r²SCAN predicts that bismuth oxytelluride (I4/mmm, No. 139) has a number of electrons in occupied 5s states per Te atom of 1.9, a tellurium 5s band centre (filled states only, valence band top at zero) of -10.52 eV, a number of electrons in occupied 5p states per Te atom of 4.7 and a tellurium 5p band centre (filled states only, valence band top at zero) of -1.85 eV.

r²SCAN gives ScRh4CuIn2 (P4/mmm, No. 123) a number of electrons in occupied 5s states per In atom of 1.1, an occupied In 5s band centre relative to EF of -6.25 eV, a number of electrons in occupied 5p states per In atom of 2.1 and an occupied In 5p band centre relative to EF of -3.27 eV.

r²SCAN predicts that Y3Au7Ga4 (C2/m, No. 12) has a number of electrons in occupied 4d states per Y atom of 2.1, an occupied Y 4d band centre relative to EF of -2.82 eV, a number of electrons in occupied 5d states per Au atom of 9.6, an occupied Au 5d band centre relative to EF of -5.12 eV, a number of electrons in occupied 4s states per Ga atom of 1.3 and an occupied Ga 4s band centre relative to EF of -6.99 eV.

r²SCAN gives SrAu9Al3 (C2/m, No. 12) a number of electrons in occupied 5d states per Au atom of 9.7, an occupied Au 5d band centre relative to EF of -4.89 eV, a number of electrons in occupied 3p states per Al atom of 2.6 and an occupied Al 3p band centre relative to EF of -4.30 eV.